When a sheet of As4P3Br3 (space group Cm) (1 layer) is calculated with PBE+D3(BJ) (remark: doubtful), the electron affinity (EA) is 4.45 eV.
We ran DFT-PBE on Ti₂TaNbMo₂Si₁₂ (space group C2) (remark: doubtful: it includes the strain energy of another functional's geometry) and found that its E_f is -0.52 eV per atom.
We ran MACE-MPA-0+D3(BJ) (machine-learned potential) on ordered Ga₀.₅Al₀.₅Sb (space group R3m) and found that its E_f is -0.10 eV per atom.
When Mg2H4MoWO10 (space group P1) is calculated with DFT-r2SCAN (remark: doubtful: it includes the strain energy of another functional's geometry), the ΔE_mix vs. P1̄ MgH₂MoO₅ and P1̄ MgH₂WO₅ is 0.019 meV per atom.
When the (001) surface of Ni3In2Bi2 (space group C2/m) (5.1 Å film) is calculated with DFT-r2SCAN, the average nearest-neighbor distance ⟨dNN⟩ is 2.547 Å, the z_max − z_min of the slab's atomic positions is 3.180 Å and the minimum nearest-neighbour distance is 2.463 Å.
When AuInTe₂ (space group R3m) is calculated with BLYP, the density of states N(E) averaged over approximately EF ± 0.2 eV is 0.248 states/eV per atom and the average band velocity magnitude at EF is 3.936 10⁵ m/s.
When WCr₂Si₆ (001) (space group C222) (6.4 Å thick) is calculated with DFT-PBEsol (remark: doubtful), the electron work function is 4.45 eV.
We ran PBE+D3(BJ) on a two-dimensional crystal of W₂MoS₄Se₂ (space group Cm) (layer count 2) (remark: doubtful) and found that its electron affinity (EA) is 4.43 eV.
When InCu₃O₂ (space group R3̄m) is calculated with BLYP, the calculated E_gap is 0.00 eV.
When Cs₂TiCl₄Br₂ (110) (space group Imm2) (6.0 Å thick) is calculated with DFT-PBE, the VBM depth below vacuum is 6.32 eV.
We ran DFT (LDA) on a two-dimensional crystal of Janus PtSSe (space group P3m1) (layer count 2) (remark: doubtful) and found that its VBM depth below vacuum is 5.79 eV.
We ran HSE06@PBE on a two-dimensional crystal of ordered W₀.₅Mo₀.₅O₃ (space group Pmc2₁) (layer count 2) and found that its calculated minimum direct band gap is 3.196 eV.
When the (001) surface of rock-salt PbTe (space group Fm-3m) (9.8 Å film) is calculated with DFT-HSE06, the electron affinity (EA) is 3.60 eV. As measured, PbTe (cubic, Fm-3m) has an electron affinity of 4.6 eV (298 K).
We ran MACE-MPA-0 (machine-learned potential) on a neutral vanadium-on-Co antisite in V₃Co (space group Pm3̄n) (32-site supercell, μ_Co at the Co-rich limit) and found that its formation energy E_f is 1.06 eV.
When ordered AlAs₀.₂₅P₀.₇₅ (space group P4̄3m) is calculated with DFT-PBE, the E_f is -0.59 eV per atom.
We ran DFT-PBE on In2AlAsSb2 (space group P3m1) and found that its cell parameter a is 4.495 Å, its lattice parameter c is 10.97 Å, its ρ is 4.973 g/cm³, its average nearest-neighbor distance ⟨dNN⟩ is 2.674 Å and its minimum nearest-neighbour distance is 2.481 Å.